First-principles data

Crystal & System & Functional & Remark & Result \\
\hline
fluorinated β-Ga2O3(010) with 11.6 F/nm² & ligand transfer F* + AlCl(CH3)2 → CH3* + AlFCl(CH3), which hands CH3 to a top Ga atom (originally bonded to 3 F and 2 O; already with 1 CH3 in place of as many F), A = 1.37 nm² per surface cell & rev-vdW-DF2//r2SCAN+rVV10 & not checked against measurements; the surface is metastable, as it has a lower form & energy of the most stable bound configuration located relative to reactants at infinite separation -3.08 eV \\
α-AlF3(01-12) at its fivefold site & ligand transfer F* + AlCl(CH3)2 → CH3* + AlFCl(CH3), which hands CH3 to a top Al atom (originally bonded to 5 F), 1.92 nm² cell & RPBE//r2SCAN+rVV10 & not checked against measurements & energy of the most stable bound configuration located relative to reactants at infinite separation -0.52 eV; energy change from the most tightly bound state found to the separated products 1.46 eV \\